bare α-Al2O3(0001), surface Al atom (bonded to 3 O, and to F of the adsorbate; 0.7 Å above the adsorbate-free surface's top heavy atom) beside reacted CF2 (split into CF (on Al and O) and F (on Al)), coverage 0.73 per nm² | HSE06 ΔSCF on r2SCAN+rVV10 geometries (remark: its lab check passed, but had no case like this; other products may be lower) | aluminum 2p3/2 core-electron binding energy shift (ΔCEBE) from the same level in the substrate 0.45 eV
bare AlN(10-10), surface Al atom (bonded to 3 N, and to Cl of the adsorbate; 0.1 Å below the adsorbate-free surface's top heavy atom) beside reacted BCl3 (split into BCl2 (on Al and N) and Cl (on Al)), coverage 1.08 per nm² | HSE06 ΔSCF on r2SCAN+rVV10 geometries (remark: its lab check passed, but had no case like this; other products may be lower) | aluminum 2p3/2 core-electron binding energy shift (ΔCEBE) from the same level in the substrate 1.86 eV
bare NiAl(110), surface Al atom (bonded to 6 Ni and 4 Al, and to C of the adsorbate; 0.1 Å above the adsorbate-free surface's top heavy atom; one of 2 alike) beside intact adsorbed thiophene, coverage 1.08 per nm² | PBEsol ΔSCF on r2SCAN+rVV10 geometries (remark: its lab check passed, but had no case like this) | aluminum 2p3/2 core-electron binding energy shift (ΔCEBE) from the same level in the substrate 0.06 eV
bare RuAl(110) surface, surface Al atom (bonded to 6 Ru and 3 Al, and to 2 C and Ru of the adsorbate; 0.1 Å below the adsorbate-free surface's top heavy atom) beside intact adsorbed tricarbonyl(1,3-cyclohexadiene)ruthenium, surface coverage 1.00 nm⁻² | r2SCAN ΔSCF on r2SCAN+rVV10 geometries (remark: its lab check passed, but had no case like this) | aluminum 2p3/2 core-electron binding energy shift (ΔCEBE) from the same level in the substrate 0.78 eV | initial-state contribution to the Al 2p3/2 core-level shift relative to the substrate peak 0.77 eV | final-state component of the Al 2p3/2 CLS (referenced to the substrate line) 0.01 eV